Relaxed structures from a DFT study of interstitial O near the interface of amorphous Al2O3 on amorphous SiO2

They can include metastable forms and reference structures, such as a clean host or a free molecule. Learned potentials proposed many of the starting structures, and made any amorphous part.

A periodic cell (Al52O149Si35), relaxed in r2SCAN:
236
Lattice="11 0 0 0 11 0 0 0 24.3453" pbc="T T T"
Al 5.342 0.992 0.141
Al 2.395 8.379 0.056
Al 2.498 2.91 0.164
O 2.873 6.331 0.222
Si 7.126 7.414 0.249
O 1.054 1.937 0.367
Si 8.896 5.147 0.412
O 4.202 8.677 0.361
O 4.078 2.169 0.525
Al 5.995 4.822 0.59
O 2.405 10.273 0.587
Al 0.905 0.193 0.739
Al 10.522 2.8 0.829
O 9.43 1.535 1.139
O 7.646 4.34 1.138
O 6.066 6.546 1.183
Al 9.851 7.748 1.249
O 8.093 8.307 1.248
Al 3.846 9.98 1.619
O 5.13 0.181 1.744
O 9.531 6.024 1.658
O 1.871 7.987 1.71
O 2.629 3.708 1.789
Al 2.383 6.302 1.965
O 5.433 4.124 2.088
Al 4.168 2.965 2.195
O 10.922 3.528 2.385
Al 8.501 1.268 2.531
O 0.637 10.846 2.486
O 10.525 8.526 2.612
Al 7.399 9.097 2.818
O 7.492 10.839 2.77
Al 5.42 6.772 2.93
O 5.787 8.467 2.944
Al 1.266 9.171 2.897
Al 7.131 4.111 3
Al 10.316 5.127 2.998
O 1.164 5.534 2.961
O 7.084 2.271 3.092
Al 1.502 3.692 3.229
O 3.675 6.432 3.218
O 3.067 9.857 3.187
Al 5.923 0.864 3.257
O 4.424 2.001 3.637
O 8.77 4.329 3.703
Al 0.332 0.873 3.878
O 9.62 1.377 3.915
O 1.658 1.999 3.912
O 6.398 5.622 3.923
O 8.385 8.414 4.077
O 10.128 6.277 4.305
Al 10.198 8 4.342
O 2.754 4.082 4.458
O 0.987 8.526 4.542
Al 3.863 10.269 4.689
O 5.547 10.83 4.677
Al 3.002 5.769 4.858
Al 3.174 2.35 4.996
Al 9.415 2.492 5.285
O 10.871 3.468 5.314
Al 9.138 5.215 5.357
O 0.26 10.895 5.407
O 3.013 0.535 5.594
O 3.555 8.803 5.638
O 4.437 5.712 5.808
Al 6.239 5.946 5.761
Al 7.889 8.238 5.78
O 8.011 6.416 6.019
Al 1.87 8.29 6.018
O 8.369 3.688 6.058
O 6.114 7.75 6.125
O 7.978 10.08 6.099
Al 6.488 0.048 6.218
O 2.006 6.577 6.234
O 9.814 8.36 6.182
Al 9.686 10.539 6.338
Al 1.601 0.154 6.552
O 9.541 1.341 6.618
O 6.558 1.678 6.621
O 3.57 2.961 6.679
O 10.299 5.526 6.731
Al 4.743 8.514 6.888
Al 0.053 4.006 6.961
O 6.122 4.613 7.039
Al 7.123 3.18 7.153
Al 4.354 4.582 7.27
O 5.639 9.985 7.272
O 1.689 9.543 7.357
O 1.276 1.482 7.642
Al 9.8 6.941 7.598
O 1.607 4.263 7.652
O 10.06 10.593 8.093
Al 10.522 1.404 8.234
Al 2.549 2.822 8.224
Al 1.858 5.934 8.202
O 10.169 3.182 8.313
O 3.659 5.917 8.337
O 0.391 7.072 8.511
O 4.027 8.769 8.519
O 8.767 8.133 8.565
O 8.692 5.725 8.75
O 7.398 3.274 8.958
O 4.28 3.603 8.97
Al 2.481 9.449 8.986
Al 5.687 9.591 9.016
Al 8.871 9.783 9.039
Al 9.006 4.083 9.305
O 7.305 10.397 9.366
Al 7.739 7 9.463
O 5.044 0.093 9.745
O 6.226 7.927 9.673
Al 5.858 3.632 9.826
O 1.931 2.719 9.898
O 1.887 5.415 10.016
O 2.462 10.899 9.964
O 10.813 1.107 10.108
Al 3.76 5.312 10.116
Al 0.341 7.674 10.187
O 2.031 8.194 10.222
O 5.646 5.26 10.413
O 0.022 9.459 10.428
Al 6.615 0.638 10.555
O 9.616 9.859 10.702
Al 1.611 1.262 10.806
O 9.729 4.103 10.886
O 8.275 1.109 10.982
O 5.916 2.374 11.104
Al 4.011 10.805 11.142
Si 9.719 0.51 11.168
Al 1.529 4.031 11.163
O 7.731 6.689 11.196
O 4.028 6.818 11.172
Al 5.852 6.938 11.267
O 10.226 7.122 11.301
Si 2.948 7.938 11.607
O 3.313 4.117 11.676
O 3.686 9.29 11.888
O 5.789 10.893 11.981
O 3.089 0.97 12.094
O 0.951 2.365 12.161
O 7.557 3.941 12.241
Si 8.972 6.978 12.252
Si 9.143 4.224 12.388
O 0.871 4.945 12.527
Si 6.393 2.943 12.618
O 10.281 0.557 12.664
O 1.951 7.385 12.732
O 5.991 7.757 12.829
O 9.181 5.653 13.137
O 8.55 8.216 13.193
Si 10.83 1.981 13.293
O 5.264 3.84 13.344
Si 3.653 4.01 13.274
O 9.7 3.096 13.369
Si 6.074 0.233 13.54
O 6.838 1.677 13.528
Si 1.585 5.978 13.502
Si 3.227 1.096 13.729
Si 7.051 8.401 13.845
O 3.072 2.678 14.029
O 3.012 5.306 14.011
O 4.64 0.498 14.229
O 6.884 10.009 14.163
O 2.127 0.177 14.461
O 0.619 6.389 14.718
O 0.163 1.718 14.84
O 7.022 7.705 15.298
Si 1.056 0.609 15.599
O 0.216 10.364 16.141
Si 10.966 6.504 16.173
O 9.783 5.424 16.444
O 10.331 7.978 16.422
O 1.824 1.289 16.821
Si 6.854 7.824 16.892
O 1.139 6.262 17.248
O 5.389 7.259 17.271
Si 10.671 9.321 17.251
O 7.065 9.403 17.336
O 8.149 1.171 17.616
O 7.796 6.718 17.601
O 1.693 3.726 17.661
Si 8.844 5.509 17.773
O 3.19 8.297 17.926
O 8.201 4.002 17.978
O 9.429 9.952 18.048
Si 1.861 2.205 18.129
Si 7.953 10.573 18.093
Si 1.848 5.223 18.24
O 3.408 5.662 18.275
Si 4.2 7.085 18.311
O 0.706 8.974 18.426
Si 8.01 2.505 18.605
O 3.293 1.993 18.859
O 9.761 6.056 19
Si 2.193 8.98 18.99
O 0.738 1.703 19.209
O 6.521 2.276 19.242
O 2.627 10.495 19.239
O 7.288 10.757 19.573
O 1.117 5.22 19.697
Si 3.327 0.766 19.92
O 9.052 2.398 19.868
O 4.692 7.241 19.864
O 4.83 0.389 20.232
Si 6.333 0.941 20.167
Si 10.679 5.713 20.291
O 2.314 8.11 20.354
Si 0.792 1.367 20.813
O 9.73 4.672 21.075
Si 3.64 7.513 21.075
O 2.377 1.189 21.19
Si 9.583 3.103 21.243
O 10.954 0.076 21.274
O 0.002 6.795 21.413
O 0.078 2.578 21.604
O 6.626 1.33 21.677
O 3.345 6.191 21.94
O 4.292 8.623 22.052
O 9.92 8.94 22.137
O 8.571 2.808 22.463
Si 10.103 10.484 22.539
Si 0.018 7.846 22.628
O 8.667 0.192 22.735
Si 7.716 1.487 22.844
O 1.528 8.338 22.932
O 2.48 4.061 23.264
Si 3.417 5.359 23.32
Si 5.05 9.141 23.349
O 5.111 10.714 23.376
O 6.471 8.365 23.504
O 4.952 4.908 23.608
O 8 6.227 23.88
O 10.848 10.503 23.954
O 10.5 7.343 24.076
O 6.879 1.706 24.205
O 10.011 4.176 24.215

A periodic cell (Al52O149Si35, charge +1, net moment 1 μB), relaxed in r2SCAN:
236
Lattice="11 0 0 0 11 0 0 0 24.3453" pbc="T T T"
Al 5.348 0.997 0.133
Al 2.395 8.36 0.052
Al 2.506 2.913 0.169
O 2.882 6.326 0.23
Si 7.127 7.414 0.247
O 1.064 1.94 0.376
Si 8.909 5.151 0.421
O 4.199 8.678 0.358
O 4.086 2.175 0.534
Al 6.013 4.822 0.595
O 2.386 10.264 0.583
Al 0.893 0.195 0.728
Al 10.535 2.809 0.828
O 9.447 1.542 1.14
O 7.663 4.342 1.162
O 6.075 6.546 1.195
Al 9.857 7.747 1.236
O 8.099 8.306 1.244
Al 3.836 9.995 1.595
O 5.131 0.183 1.741
O 9.537 6.025 1.677
O 1.875 7.975 1.714
O 2.64 3.723 1.8
Al 2.395 6.294 1.97
O 5.447 4.133 2.103
Al 4.181 2.972 2.193
O 10.939 3.545 2.388
Al 8.506 1.266 2.518
O 0.637 10.854 2.484
O 10.525 8.533 2.6
Al 7.408 9.1 2.804
O 7.495 10.842 2.763
Al 5.438 6.772 2.933
Al 1.267 9.178 2.875
Al 7.141 4.105 3.007
Al 10.33 5.132 3.012
O 1.19 5.544 3.015
O 5.804 8.464 2.966
O 7.094 2.269 3.103
Al 5.931 0.862 3.245
Al 1.516 3.699 3.24
O 3.693 6.433 3.231
O 3.065 9.869 3.171
O 4.428 2.003 3.639
O 8.784 4.301 3.741
Al 0.334 0.881 3.868
O 9.623 1.383 3.908
O 1.662 2.007 3.924
O 6.403 5.621 3.958
O 8.393 8.435 4.077
O 10.113 6.293 4.307
Al 10.196 8.018 4.328
O 2.777 4.083 4.48
O 0.983 8.537 4.528
Al 3.862 10.288 4.663
O 5.548 10.841 4.677
Al 3.012 5.777 4.841
Al 3.181 2.346 4.99
Al 9.406 2.544 5.236
O 10.886 3.491 5.308
Al 9.14 5.243 5.371
O 0.261 10.907 5.407
O 3.019 0.542 5.601
O 3.55 8.82 5.617
Al 6.241 5.967 5.779
Al 7.894 8.268 5.772
O 4.413 5.757 5.869
Al 1.866 8.327 5.997
O 8.394 3.724 6.098
O 8.024 6.444 6.063
O 6.121 7.773 6.115
O 7.972 10.105 6.109
Al 6.479 0.073 6.214
O 1.996 6.608 6.249
O 9.811 8.373 6.184
Al 9.676 10.59 6.317
Al 1.599 0.166 6.549
O 9.541 1.388 6.591
O 6.548 1.702 6.626
O 3.553 2.968 6.697
O 10.327 5.547 6.74
Al 4.75 8.552 6.853
Al 0.029 4.001 6.961
O 6.114 4.621 7.043
Al 7.133 3.195 7.158
Al 4.352 4.562 7.28
O 5.628 10.013 7.276
O 1.69 9.552 7.355
O 1.265 1.498 7.636
Al 9.767 6.961 7.575
O 1.581 4.275 7.692
Al 1.798 6 8.057
O 10.043 10.63 8.079
Al 10.506 1.426 8.217
Al 2.529 2.809 8.217
O 10.168 3.198 8.329
O 3.571 5.883 8.383
O 0.375 7.095 8.513
O 4.028 8.733 8.493
O 8.784 8.155 8.593
O 8.686 5.745 8.748
O 7.404 3.287 8.963
O 4.295 3.627 8.988
Al 2.492 9.426 8.976
Al 5.681 9.593 9.015
Al 8.857 9.818 9.023
Al 9.003 4.106 9.309
O 7.291 10.406 9.372
Al 7.745 7.022 9.475
O 5.033 0.103 9.735
O 6.219 7.931 9.68
Al 5.882 3.634 9.84
O 1.963 2.674 9.901
O 1.892 5.34 10.019
O 2.456 10.872 9.951
O 10.808 1.137 10.105
Al 3.796 5.269 10.163
Al 0.283 7.767 10.158
O 2.009 8.167 10.225
O 5.655 5.262 10.43
O 0.01 9.53 10.425
Al 6.602 0.648 10.555
O 9.601 9.907 10.691
Al 1.596 1.214 10.801
O 9.705 4.112 10.895
O 8.258 1.147 10.967
O 5.91 2.384 11.12
Al 4.013 10.812 11.135
Si 9.701 0.555 11.159
Al 1.555 3.92 11.182
O 7.731 6.697 11.201
O 4.007 6.789 11.181
Al 5.851 6.946 11.279
O 10.223 7.176 11.301
Si 2.949 7.939 11.602
O 3.328 4.081 11.685
O 3.725 9.274 11.831
O 5.778 10.906 11.979
O 3.044 0.935 12.095
O 0.95 2.395 12.162
O 7.546 3.947 12.28
Si 8.97 7.006 12.254
Si 9.124 4.245 12.395
O 0.924 5.073 12.374
Si 6.389 2.934 12.642
O 10.271 0.597 12.652
O 1.988 7.444 12.784
O 5.98 7.747 12.841
O 9.199 5.677 13.126
O 8.536 8.236 13.193
Si 10.827 2 13.31
Si 3.656 3.982 13.293
O 9.739 3.153 13.385
O 5.261 3.827 13.375
Si 6.061 0.225 13.546
O 6.835 1.664 13.539
Si 1.609 6.023 13.495
Si 3.2 1.068 13.735
Si 7.039 8.395 13.861
O 3.05 2.656 14.022
O 2.989 5.281 13.998
O 4.621 0.488 14.22
O 6.861 10 14.168
O 2.099 0.151 14.457
O 0.586 6.323 14.682
O 0.168 1.719 14.843
O 7.025 7.692 15.304
Si 1.042 0.592 15.612
O 0.181 10.361 16.141
Si 10.96 6.47 16.164
O 9.772 5.4 16.432
O 10.354 7.956 16.393
O 1.833 1.264 16.817
Si 6.851 7.804 16.903
O 1.154 6.218 17.208
Si 10.665 9.294 17.248
O 5.388 7.226 17.265
O 7.051 9.383 17.346
O 8.159 1.139 17.623
O 7.8 6.698 17.599
O 1.685 3.693 17.66
Si 8.841 5.482 17.771
O 3.184 8.256 17.915
O 8.204 3.974 17.972
Si 1.862 2.175 18.135
O 9.417 9.898 18.051
Si 7.95 10.545 18.107
Si 1.854 5.193 18.228
O 3.414 5.626 18.261
Si 4.199 7.052 18.307
O 0.712 8.953 18.412
Si 8.014 2.478 18.607
O 3.292 1.972 18.867
O 9.77 6.031 18.986
Si 2.199 8.957 18.979
O 0.735 1.659 19.203
O 6.523 2.251 19.237
O 2.648 10.47 19.211
O 7.291 10.737 19.588
O 1.125 5.215 19.683
Si 3.33 0.735 19.919
O 9.055 2.378 19.87
O 4.691 7.218 19.858
O 4.834 0.369 20.244
Si 6.334 0.925 20.173
Si 10.685 5.697 20.282
O 2.317 8.101 20.352
Si 0.787 1.332 20.81
O 9.743 4.653 21.071
Si 3.644 7.505 21.07
O 2.37 1.138 21.187
Si 9.596 3.084 21.24
O 10.933 0.053 21.276
O 0.003 6.786 21.4
O 0.093 2.557 21.595
O 6.626 1.334 21.681
O 3.354 6.19 21.948
O 4.297 8.62 22.044
O 9.905 8.915 22.154
O 8.595 2.788 22.471
Si 10.085 10.463 22.543
Si 0.014 7.823 22.623
O 8.648 0.167 22.745
Si 7.721 1.479 22.844
O 1.519 8.323 22.935
O 2.487 4.061 23.27
Si 3.428 5.355 23.323
Si 5.048 9.14 23.342
O 5.104 10.713 23.38
O 6.468 8.363 23.507
O 4.96 4.903 23.623
O 7.995 6.216 23.891
O 10.83 10.492 23.96
O 10.5 7.305 24.072
O 6.888 1.708 24.211
O 10.023 4.184 24.22

A periodic cell (Al52O149Si35, charge -1, net moment 1 μB), relaxed in r2SCAN:
236
Lattice="11 0 0 0 11 0 0 0 24.3453" pbc="T T T"
Al 5.323 0.982 0.144
Al 2.371 8.395 0.055
Al 2.477 2.902 0.154
O 2.848 6.329 0.209
Si 7.106 7.415 0.243
O 1.028 1.934 0.359
Si 8.871 5.145 0.402
O 4.18 8.677 0.354
O 4.058 2.16 0.512
Al 5.963 4.821 0.579
O 2.389 10.277 0.593
Al 0.884 0.192 0.751
Al 10.494 2.792 0.834
O 9.406 1.525 1.148
O 7.615 4.339 1.111
O 6.041 6.544 1.166
O 8.067 8.309 1.243
Al 9.824 7.753 1.25
O 9.512 6.027 1.638
Al 3.831 9.969 1.634
O 5.113 0.173 1.741
O 1.84 7.986 1.699
O 2.607 3.697 1.771
Al 2.356 6.301 1.953
O 5.404 4.119 2.071
Al 4.144 2.956 2.19
O 10.89 3.517 2.386
O 0.606 10.835 2.488
Al 8.481 1.268 2.551
O 10.491 8.521 2.617
Al 7.375 9.092 2.832
O 7.474 10.834 2.77
O 1.139 5.516 2.927
Al 5.393 6.768 2.921
O 5.755 8.466 2.922
Al 1.238 9.162 2.902
Al 7.106 4.111 2.991
Al 10.292 5.129 2.98
O 7.056 2.271 3.071
Al 1.479 3.668 3.21
O 3.651 6.416 3.196
O 3.046 9.836 3.192
Al 5.902 0.86 3.264
O 4.411 1.995 3.627
O 8.739 4.367 3.661
Al 0.302 0.86 3.892
O 9.587 1.366 3.937
O 1.647 1.969 3.866
O 6.37 5.623 3.901
O 8.348 8.377 4.081
O 10.13 6.257 4.306
O 2.723 4.051 4.441
Al 10.171 7.981 4.352
O 0.966 8.502 4.53
Al 3.859 10.225 4.704
O 5.532 10.808 4.665
Al 2.991 5.734 4.843
Al 3.153 2.32 4.987
Al 9.104 5.179 5.331
Al 9.424 2.38 5.388
O 10.888 3.332 5.369
O 0.21 10.883 5.412
O 2.987 0.512 5.56
O 3.581 8.731 5.609
O 4.432 5.633 5.765
Al 6.214 5.929 5.757
Al 7.849 8.21 5.797
O 8.363 3.63 6.021
O 7.984 6.386 5.981
Al 1.885 8.254 5.984
O 7.946 10.038 6.087
Al 6.47 0.015 6.224
O 2.006 6.535 6.188
O 6.081 7.709 6.209
O 9.791 8.341 6.188
Al 9.662 10.431 6.415
Al 1.58 0.126 6.531
O 6.545 1.66 6.562
O 9.502 1.246 6.716
O 3.571 2.917 6.676
O 10.258 5.463 6.7
Al 0.046 3.963 6.983
O 6.13 4.584 7.008
Al 4.681 8.485 6.964
Al 7.115 3.146 7.133
O 1.71 9.517 7.249
Al 4.368 4.54 7.254
O 5.565 9.982 7.256
O 1.621 4.214 7.635
Al 9.794 6.875 7.613
O 1.271 1.426 7.668
Al 2.55 2.773 8.229
Al 1.912 5.866 8.19
O 10.035 10.523 8.168
Al 10.523 1.341 8.324
O 10.17 3.142 8.337
O 3.713 5.936 8.284
O 0.417 6.884 8.476
O 8.82 8.116 8.605
O 3.928 8.832 8.564
O 8.661 5.699 8.722
O 7.388 3.259 8.928
O 4.312 3.624 8.964
Al 2.276 9.443 9.037
Al 5.657 9.655 9.013
Al 8.992 4.055 9.306
Al 8.899 9.741 9.273
O 7.294 10.438 9.284
Al 7.72 7.003 9.423
O 0.464 9.378 9.497
O 6.214 7.956 9.646
O 5.063 0.179 9.745
Al 5.884 3.644 9.831
O 1.967 2.69 9.909
O 2.005 5.352 9.983
O 2.493 10.904 10.019
Al 3.84 5.348 10.092
Al 0.401 7.676 10.052
O 10.817 1.053 10.171
O 5.735 5.306 10.362
O 2.086 8.082 10.364
Al 6.674 0.68 10.521
Al 1.589 1.248 10.827
O 8.282 1.341 10.894
O 9.71 4.177 10.877
O 9.321 9.953 10.931
O 5.932 2.446 11.144
Al 4.022 10.825 11.122
Si 9.611 0.495 11.208
Al 1.635 4.021 11.177
O 4.102 6.79 11.235
O 7.814 6.808 11.168
Al 5.914 6.987 11.27
O 10.344 7.384 11.314
O 3.396 4.096 11.714
Si 3.039 7.929 11.701
O 3.786 9.297 11.893
O 5.862 10.926 11.962
O 3.103 0.962 12.123
O 0.98 2.409 12.169
Si 9.064 7.131 12.211
O 7.586 4.03 12.338
Si 9.174 4.329 12.389
O 0.973 5.035 12.473
Si 6.444 2.979 12.647
O 10.177 0.7 12.71
O 6.055 7.774 12.844
O 2.134 7.428 12.927
O 9.283 5.784 13.064
O 8.607 8.275 13.247
Si 10.83 2.071 13.29
Si 3.706 3.984 13.316
O 9.795 3.271 13.415
O 5.313 3.838 13.422
Si 6.125 0.255 13.521
O 6.892 1.698 13.54
Si 1.667 5.986 13.54
Si 3.265 1.079 13.744
Si 7.102 8.437 13.858
O 3.113 2.655 14.068
O 3.047 5.253 14.082
O 4.689 0.493 14.224
O 6.912 10.035 14.188
O 2.164 0.167 14.496
O 0.652 6.335 14.745
O 0.213 1.777 14.829
O 7.042 7.729 15.314
Si 1.061 0.636 15.58
O 0.184 10.405 16.112
Si 10.97 6.506 16.173
O 10.348 7.991 16.397
O 9.773 5.442 16.457
O 1.811 1.281 16.838
Si 6.847 7.836 16.898
Si 10.666 9.346 17.213
O 1.113 6.279 17.29
O 5.386 7.253 17.274
O 7.035 9.415 17.361
O 8.144 1.183 17.622
O 7.792 6.74 17.626
O 1.676 3.732 17.668
Si 8.837 5.527 17.782
O 3.183 8.298 17.914
O 8.194 4.017 17.987
O 9.415 9.951 18.023
Si 1.849 2.209 18.13
Si 7.944 10.583 18.091
Si 1.833 5.226 18.253
O 3.394 5.663 18.282
Si 4.189 7.086 18.306
O 0.704 9.018 18.395
Si 8.005 2.518 18.607
O 3.28 2.007 18.869
O 9.752 6.059 19.019
Si 2.185 8.99 18.971
O 0.729 1.708 19.216
O 6.516 2.29 19.244
O 2.639 10.496 19.237
O 7.293 10.774 19.579
O 1.107 5.208 19.716
Si 3.322 0.772 19.921
O 9.046 2.409 19.872
O 4.673 7.249 19.862
O 4.828 0.403 20.229
Si 6.33 0.953 20.166
Si 10.671 5.711 20.305
O 2.291 8.114 20.334
Si 0.784 1.372 20.817
O 9.718 4.675 21.094
Si 3.612 7.518 21.068
O 2.369 1.184 21.193
O 10.938 0.085 21.273
Si 9.576 3.105 21.252
O 10.996 6.795 21.424
O 0.074 2.584 21.61
O 6.618 1.342 21.677
O 3.314 6.193 21.928
O 4.267 8.625 22.046
O 9.911 8.946 22.124
O 8.566 2.8 22.471
Si 10.09 10.487 22.538
Si 0.009 7.856 22.628
O 8.649 0.186 22.735
Si 7.702 1.483 22.85
O 1.519 8.351 22.921
O 2.463 4.054 23.251
Si 3.392 5.358 23.309
Si 5.028 9.14 23.344
O 5.099 10.712 23.365
O 6.447 8.361 23.493
O 4.931 4.912 23.588
O 7.99 6.237 23.867
O 10.838 10.505 23.949
O 10.491 7.37 24.078
O 6.86 1.699 24.204
O 9.99 4.17 24.214

A periodic cell (Al52O149Si35, charge -1, net moment 1 μB), relaxed in r2SCAN:
236
Lattice="11 0 0 0 11 0 0 0 24.3453" pbc="T T T"
Al 2.406 8.458 0.044
Al 5.37 1.004 0.142
Al 2.524 2.899 0.102
O 2.867 6.356 0.183
O 1.053 1.961 0.328
Si 7.177 7.463 0.265
Si 8.935 5.193 0.441
O 4.22 8.709 0.353
O 4.095 2.165 0.502
Al 6.017 4.848 0.582
O 2.438 10.323 0.575
Al 0.92 0.223 0.735
Al 10.534 2.835 0.834
O 7.674 4.385 1.141
O 9.446 1.567 1.157
O 6.105 6.576 1.156
Al 9.882 7.779 1.279
O 8.132 8.34 1.284
Al 3.877 10.002 1.633
O 5.181 0.176 1.725
O 2.631 3.71 1.694
O 9.569 6.056 1.697
O 1.873 8.046 1.69
Al 2.393 6.364 1.913
O 5.451 4.131 2.057
Al 4.168 3.001 2.184
O 10.936 3.57 2.388
O 0.675 10.897 2.484
Al 8.515 1.318 2.559
O 10.538 8.581 2.63
O 7.535 10.872 2.804
O 1.215 5.559 2.925
Al 5.491 6.814 2.889
O 5.832 8.504 2.926
Al 7.45 9.127 2.907
Al 1.294 9.208 2.935
Al 7.155 4.146 3.015
O 7.089 2.303 3.094
Al 1.558 3.739 3.14
Al 10.335 5.155 3.059
O 3.75 6.471 3.087
O 3.094 9.87 3.192
Al 5.935 0.87 3.262
O 4.431 1.972 3.577
O 8.787 4.364 3.742
Al 0.331 0.929 3.865
O 9.64 1.481 3.929
O 6.401 5.639 3.886
O 1.606 2.107 3.955
O 2.957 4.061 4.236
O 8.404 8.444 4.184
O 10.212 6.311 4.373
Al 10.214 8.05 4.355
O 1.003 8.582 4.562
Al 3.172 5.739 4.658
Al 3.865 10.245 4.73
O 5.549 10.819 4.665
Al 3.204 2.369 4.941
Al 9.421 2.566 5.328
O 10.77 3.695 5.448
O 0.274 10.989 5.38
O 3.042 0.601 5.534
Al 9.219 5.262 5.453
O 3.517 8.77 5.657
O 4.499 5.658 5.757
Al 6.282 5.966 5.763
O 2.094 6.477 5.845
O 8.004 6.422 5.93
Al 7.922 8.245 5.993
O 8.377 3.736 6.139
Al 1.79 8.272 6.111
O 9.955 8.512 6.145
O 7.982 10.132 6.117
Al 6.471 0.051 6.228
O 6.1 7.739 6.209
Al 9.711 10.566 6.311
Al 1.628 0.282 6.512
O 6.519 1.712 6.542
O 9.554 1.376 6.631
O 3.478 3.044 6.634
Al 4.697 8.504 6.913
O 10.245 5.71 6.962
O 6.132 4.622 7.084
Al 7.107 3.172 7.169
Al 10.892 4.11 7.153
Al 4.379 4.554 7.233
O 5.529 10.013 7.236
O 1.775 9.756 7.296
O 1.246 1.578 7.63
Al 1.973 6.017 7.585
Al 10.222 7.357 7.607
O 1.507 4.337 7.71
O 1.063 7.529 7.778
O 8.513 8.244 8.104
O 10.079 10.557 8.064
Al 2.478 2.89 8.227
Al 10.508 1.37 8.256
O 3.581 5.879 8.278
O 10.081 3.151 8.431
O 3.968 8.712 8.562
O 4.196 3.61 8.947
O 8.301 5.476 8.864
O 7.285 3.172 8.993
Al 2.31 9.307 8.951
Al 5.661 9.613 8.986
Al 8.778 9.809 8.968
O 7.227 10.552 9.164
O 10.063 6.925 9.368
Al 8.884 3.904 9.485
Al 8.078 7.141 9.48
O 4.968 0.118 9.691
O 6.375 7.999 9.676
Al 5.752 3.656 9.829
O 1.857 2.747 9.915
O 2.329 10.808 9.943
O 10.769 1.01 10.095
Al 3.651 5.394 10.108
O 1.631 5.516 10.202
O 1.755 8.185 10.333
O 5.57 5.287 10.412
Al 6.583 0.686 10.462
Al 0.461 6.871 10.485
O 9.381 9.816 10.606
Al 1.511 1.227 10.75
O 8.241 1.22 10.881
O 9.768 4.192 10.963
O 3.994 6.937 11.015
Al 3.909 10.797 11.04
Si 9.577 0.34 11.081
O 5.818 2.39 11.092
Al 5.902 6.991 11.149
O 7.937 6.834 11.215
Al 1.435 3.975 11.258
Si 2.878 7.976 11.583
O 3.255 4.186 11.664
O 10.541 7.332 11.869
O 3.602 9.332 11.883
O 5.79 10.881 11.891
O 3.029 0.995 11.999
O 0.846 2.323 12.146
O 7.524 3.939 12.154
Si 9.091 4.256 12.445
Si 9.073 7.07 12.404
O 10.134 0.502 12.6
Si 6.364 2.935 12.574
O 0.867 4.9 12.669
O 2.087 7.318 12.808
O 5.986 7.725 12.763
Si 10.686 1.902 13.235
O 9.103 5.657 13.222
O 5.249 3.833 13.324
Si 3.643 4.012 13.258
Si 6.029 0.223 13.448
O 9.606 3.068 13.378
O 8.521 8.231 13.374
O 6.808 1.666 13.478
Si 3.173 1.092 13.629
Si 1.628 5.962 13.585
Si 6.969 8.391 13.841
O 3.026 2.669 13.955
O 4.588 0.508 14.121
O 3.042 5.265 14.087
O 6.772 9.997 14.146
O 2.079 0.171 14.376
O 0.051 1.632 14.781
O 0.685 6.415 14.803
O 6.844 7.704 15.3
Si 1.024 0.594 15.527
Si 10.99 6.51 16.231
O 0.244 10.347 16.151
O 9.809 5.422 16.478
O 10.34 7.974 16.482
O 1.818 1.329 16.71
Si 6.804 7.815 16.893
O 1.129 6.261 17.342
O 5.379 7.191 17.33
Si 10.669 9.339 17.271
O 7.032 9.395 17.347
O 8.124 1.179 17.603
O 7.809 6.74 17.568
O 1.613 3.704 17.696
Si 8.84 5.524 17.78
O 3.129 8.181 17.901
O 8.185 4.019 17.965
O 9.406 9.97 18.034
Si 1.826 2.162 18.069
Si 7.924 10.579 18.08
Si 1.817 5.183 18.303
Si 4.17 7.016 18.338
O 3.39 5.582 18.35
O 0.695 9.036 18.472
Si 8.002 2.52 18.585
O 3.257 1.982 18.816
O 9.727 6.058 19.041
Si 2.207 8.963 18.961
O 0.715 1.555 19.113
O 2.772 10.449 19.104
O 6.515 2.304 19.228
O 7.264 10.777 19.562
O 9.052 2.415 19.842
O 1.075 5.183 19.752
Si 3.331 0.743 19.861
O 4.675 7.247 19.873
Si 6.34 0.98 20.169
O 4.83 0.466 20.274
Si 10.644 5.704 20.333
O 2.32 8.161 20.366
Si 0.761 1.325 20.736
O 2.33 1.071 21.115
O 9.675 4.673 21.116
Si 3.638 7.545 21.089
Si 9.624 3.09 21.217
O 10.827 0.138 21.282
O 0.169 2.644 21.445
O 0.004 6.776 21.455
O 6.692 1.388 21.659
O 3.337 6.212 21.926
O 4.325 8.637 22.058
O 9.94 8.93 22.142
O 8.736 2.679 22.494
Si 0.045 7.852 22.648
Si 10.065 10.473 22.567
O 8.59 0.079 22.814
Si 7.749 1.453 22.864
O 1.551 8.375 22.913
O 2.525 4.06 23.21
Si 3.432 5.377 23.304
Si 5.086 9.167 23.352
O 5.158 10.74 23.35
O 6.511 8.403 23.515
O 4.975 4.952 23.594
O 8.07 6.287 23.896
O 10.864 10.522 23.95
O 10.556 7.379 24.113
O 6.896 1.744 24.197
O 10.034 4.218 24.22
